Calculated properties

reactant complex of the gas-phase abstraction Ru(CH3)Cp(CO)2 + O → Ru(CH2)Cp(CO)2 + OH, triplet electronic state / ωB97X-D3(BJ) / interatomic distance R(C-H) for the bond cleaved during the reaction 1.10 Å / Mayer bond order of the C–H bond broken in the reaction 0.95 / O–H separation for the bond created by the reaction 2.26 Å / Mayer bond index of the O-H bond that the reaction creates 0.00
h-BN in P63/mmc, complex formed by an Al dopant on a B site and antisite N on the B sublattice, q = -1, S = 1/2, approximately C1 symmetry, experimental lattice / DD-PBE0 on HSE06 geometries (remark: this charge is never the stable one; a lower, rearranged state exists) / total spin population on the Al atoms 0.25 electrons / total spin population on the B atoms 0.47 electrons / total spin population on the N atoms 0.28 electrons
Si2H6 adsorbed on Si-terminated CoSi2(111) precovered with 2.7 Me-amd per nm², 1.49 nm² cell, Me-amd: N,N'-dimethylacetamidinate / r2SCAN+rVV10//rev-vdW-DF2 (remark: the same calculation in rev-vdW-DF2 missed its lab check on clean surfaces; the layer has a lower arrangement that the search missed; the clean surface's cell may differ in width) / adsorption energy relative to that on the clean surface (positive = destabilized) -0.11 eV
Al2O3 on GaN(0001), N atom (bonded to 3 Ga at 1.85 Å; 2.1 Å from the defect's centre; 3.5 Å into the GaN from the interface at the N face (000-1) of GaN) at a Ga vacancy (charge -2; spin moment 1 μB; 4.2 Å into the GaN from the interface at the N face (000-1) of GaN) in a stack / HSE06 ΔSCF (remark: atoms' shifts narrowly missed their lab check; one small model of the interface; the glass has partly ordered; the mean of any spin-split line) / XPS binding-energy shift of N 1s from the same atom's defect-free value -2.20 eV
bare Ti(0001), C atom (in C6H5CoO; bonded to H, 2 C and Co, and to Ti of the surface) of the adsorbed product of the step CoCp(CO)2 → Co(C5H5)(CO)* + CO*, coverage 0.84 per nm² / RPBE ΔSCF on r2SCAN+rVV10 geometries (remark: its lab check passed, but had no case like this; the product may have lower forms) / C 1s core-level binding energy (CLBE, Fermi-level reference, aligned to one measured peak) 284.84 eV
Ga2O3 in the amorphous phase, O atom (bonded to 3 Ga; 3.08 Å from the defect) (the higher in shift of 2 such) at an O vacancy holding one H (charge +1; as H on metal; the missing O was bonded to 3 Ga; nearest metals Ga at 1.6 Å, Ga at 2.8 Å, Ga at 3.0 Å, Ga at 3.1 Å and Ga at 3.3 Å) / DFT (r2SCAN) (remark: not checked against measurements; a learned potential made the glass; without the cell's charged background, about 0.2 eV higher per unit of positive charge; with the core hole its sign may differ) / initial-state oxygen 1s core-electron binding energy minus its mean value in the film without defects 0.36 eV / initial-state contribution to the O 1s binding energy shift, referenced to the same atom with no defect present 0.18 eV
non-crystalline In–Ga–Zn oxide with [In]:[Ga]:[Zn] = 4:1:1, O atom (bonded to 3 In and 1 Zn at 2.04 to 2.36 Å), pristine structure from quench run 6 / DFT (r2SCAN) (remark: such values missed their lab check; a learned potential made the glass) / electric quadrupole coupling constant C_Q of the O-17 nucleus 3.47 MHz / η (EFG) 0.84
O adatom on acetylacetonate-covered Ir(211) (1.6 ligands nm⁻²), 1.82 nm² cell, acac: acetylacetonate / rev-vdW-DF2 (remark: this method missed its lab check on clean surfaces; the layer has a lower arrangement that the search missed; the search may have missed a lower arrangement of the layer; the clean surface's cell may differ in width) / adsorption energy relative to that on the clean surface (positive = destabilized) 0.06 eV
surface-hydroxylated α-Al2O3(0001) with bridge-bonded OH at an areal density of 15.3 nm⁻², band of the antisymmetric Hf-O stretch of OH bonded to Hf (mixed with the bend of OH bonded to Hf; the higher in wavenumber of 2 such; one mode per cell) at the reacting site before the step O-H* + O-Hf(OH)3* → (O)2Hf(OH)2* + H2O (earlier: HfCl4 binds at O-H and loses Cl as HCl, then H2O replaces the grafted group's Cl with OH, releasing HCl (three times)), 1.4 nm² per periodic cell / r2SCAN+rVV10 (remark: not checked against measurements) / infrared intensity I⊥ (per cell, field perpendicular to the surface plane) 0.3 km/mol
Pca2₁ ZrO2 with Sr on 3.12% and Mo on 3.12% of the cation sites, fully relaxed, one Zr30SrMoO64 SQS, uniform switching through the tetragonal P4_2/nmc structure / DFT (LDA) (remark: the same calculation in r2SCAN+rVV10 missed its lab check; real films switch at far lower fields) / ideal coercive field from the steepest point of the switching energy profile, forward 8.4 MV/cm / backward-switching intrinsic Ec, from the steepest gradient of the energy–polarization path 9.2 MV/cm
aminated monoclinic HfO2(001), with 3.8 bridging NH2 and 3.8 bridging OH per nm², etch step *Hf + *OH + HF(g) + H2O(g) → *Hf-F + H2O(g) + H2O(g) (HF turning OH into H2O, with H2O as the proton's relay), 1.06 nm² cell / HSE06-D3(BJ)//r2SCAN+rVV10 (remark: not checked against measurements; a barrierless path may exist; a higher saddle may lie on the way; other bonds change too; the path doesn't form the gaseous product; the surface is metastable, as it has a lower form) / overall barrier including desorption (largest rise from any state to a later one) 1.55 eV
gas-phase dissociative ionization e⁻ + Co(CO)(NO)(py) → Co(CO)(py)⁺ + NO + 2 e⁻, py: pyridine / ωB97M-V//ωB97X-D3(BJ) (remark: not checked against measurements; the double hybrid and the other functionals disagree; spin-contaminated) / minimum energy thermochemically required for the reaction at 0 K 6.97 eV
amorphous Al2SiO5, reaction Si-O + H2 → Si-H + H-O of one molecule with one Si-O bond, at one 1.61 Å bond picked as typical, with the attacked Si bonded to 4 O, and the leaving O to 2 Si at an angle of 144° to the bond / r2SCAN on r2SCAN+rVV10 geometries (remark: not checked against measurements; a learned potential made the glass; the search is unsure in glasses with a metal) / encounter complex energy relative to the infinitely separated molecule and glass -0.03 eV
a free-standing (001) film of 6 cation layers cut from antipolar orthorhombic (Pbca) ZrO2, indexed on a 10.1 × 5.3 × 5.1 Å cell, with 2 HF taken up on each face per 53 Å² cell / r2SCAN+rVV10 (remark: not checked against measurements) / cation-plane spacing d(1–2), numbered from the outermost plane, mean of top and bottom 2.478 Å / cation-plane spacing d(2–3), numbered from the outermost plane, mean of top and bottom 2.539 Å / cation-plane spacing d(3–4), numbered from the outermost plane, mean of top and bottom 2.534 Å
Si-O bond cleavage of the [SiF3-OAl(OH)3]⁻ cluster (model of Al silicate) by OH⁻ (aq), 3 extra explicit H2O, [etchant] = 1 M, associative pathway / ωB97M-V/SMD//B3LYP-D4 (remark: this method missed its lab check; continuum solvation is poor at so high a charge; includes the metal's uptake of water; the metal may hold too few waters; forms with a further bridge, which can be much lower, were left out) / relative electronic energy of intermediate 3 (adduct, separated reactants as zero) -92.1 kJ/mol / electronic energy of the fourth transition state relative to the separated reactants (Si-O forms) -70.0 kJ/mol / E_rel of intermediate 4 (adduct, electronic energy, zero at isolated reactants) -91.4 kJ/mol / TS5 (H transfer) ΔEel vs. infinitely separated reactants -87.8 kJ/mol / fifth-intermediate (adduct) electronic energy referenced to the reactants at infinite separation -104.6 kJ/mol / ΔEel of the sixth saddle point vs. separated reactants, Si-O breaks -84.3 kJ/mol
elementary step HCHO* → CH2* + O* on the Rh(111) surface precovered by 2.5 Me-amd nm⁻², 1.57 nm² cell, Me-amd: N,N'-dimethylacetamidinate / optB88-vdW//rev-vdW-DF2 (remark: the same calculation in rev-vdW-DF2 missed its lab check on clean surfaces' barriers; any barrier to entering the layer is left out) / TS energy vs. gas-phase reactant -0.08 eV
amorphous InZnO_x (In/Zn = 1/1), O atom (bonded to 2 In and 2 Zn; 3.61 Å from the defect) at an O vacancy holding two H (charge +2; as one H on metal and a hydroxyl; the missing O was bonded to 3 In and 1 Zn; nearest metals Zn at 1.8 Å, In at 2.2 Å, In at 2.3 Å, In at 2.8 Å and In at 3.0 Å) / DFT (r2SCAN) (remark: not checked against measurements; a learned potential made the glass; without the cell's charged background, about 0.2 eV higher per unit of positive charge; with the core hole its sign may differ) / initial-state oxygen 1s core-electron binding energy minus its mean value in the film without defects 0.37 eV / initial-state contribution to the O 1s binding energy shift, referenced to the same atom with no defect present 0.04 eV
the gas-phase abstraction IrH(PF3)4 + CH3 → Ir(PF3)4 + CH4 / r2SCAN-D4//ωB97X-D3(BJ) (remark: the same calculation in ωB97M-V missed its lab check on transition metals' reaction enthalpies; strong spin-orbit coupling is left out) / heat of reaction ΔH at 298 K -86.0 kJ/mol
2H-MoSe2 in P63/mmc, Bi dopant on a Mo site / hybrid DFT (HSE06) (remark: a charge may not be stable; this method missed its lab check) / maximum stable charge state 1 e / lowest charge state that is stable -2 e
amorphous GaZnO_x (Ga/Zn = 2/1), O atom (bonded to 2 Ga and 1 Zn; 3.23 Å from the defect) at interstitial H (charge +1; as a hydroxyl; nearest metals Zn at 2.4 Å, Ga at 2.5 Å, Ga at 2.8 Å, Ga at 2.8 Å and Ga at 2.9 Å) / DFT (r2SCAN) (remark: such values missed their lab check; a learned potential made the glass; includes a lasting rearrangement of the glass) / electric quadrupole coupling constant C_Q of the O-17 nucleus 5.00 MHz / η (EFG) 0.61
wurtzite GaN, complex formed by a Li dopant on a Ga site and a Sc dopant on a Ga site, charge -2, Cs symmetry, atom: the defect's Li, with 4 N as neighbours / DFT (r2SCAN) / maximum eigenvalue of the atom's 3×3 on-site Hessian block (all other atoms frozen) 6.17 eV/Å² / on-site IFC (intermediate axis, other atoms fixed) 6.06 eV/Å² / self-force constant along the softest principal axis with the rest of the lattice frozen 5.27 eV/Å²
α-AlF3(01-12) at its fivefold-coordinated site, ligand transfer F* + SiCl3(CH3) → Cl* + SiFCl2(CH3), which hands Cl to a top Al atom (originally bonded to 5 F), 1.92 nm² slab cell / RPBE//r2SCAN+rVV10 (remark: not checked against measurements; the ligand ends on another atom) / ΔE (most strongly bound state found → separated products) 0.27 eV
amorphous InGaO_x (In/Ga = 2/1), O atom (neighbours In at 2.07 Å (which has 5 O), In at 2.11 Å (7 O), In at 2.27 Å (7 O), In at 2.42 Å (6 O)), quenched, defect-free, sample ID 5, 1 eV broadening applied, energy calibrant: measured ZnO peak / r2SCAN with half a core hole (remark: not checked against measurements; a learned potential made the glass) / O K-edge σ_abs at peak 1 of 3 1.04 Mb / maximum cross-section σ_max of O K-edge absorption peak 2 of 3 0.95 Mb / O K-edge XANES intensity at the top of peak 3 of 3 (as a cross section) 0.58 Mb
reaction Zr(CH3O)* → Zr* + CH3O* on Si-terminated ZrSi2(021) (axes c < a < b) / harmonic transition-state theory on rev-vdW-DF2 (remark: this method missed its lab check on barriers; a much lower path may exist) / 200 °C forward rate constant, log10(k/s⁻¹) -6.4 / 300 °C forward rate constant, log10(k/s⁻¹) -3.2 / 400 °C forward rate constant, log10(k/s⁻¹) -1.0 / lg(k_rev/s⁻¹) at 300 °C, site-normalised, unit coverages 1.8